Calculations on dilithium peroxide [P-62m] (element: Li) with harmonic phonons in HSE06 (as a correction to r2SCAN's) yield a HSE06 rms displacement of Li along one axis at 0 K of 0.0834 Å and a HSE06 rms displacement of Li along one axis at 298 K of 0.111 Å.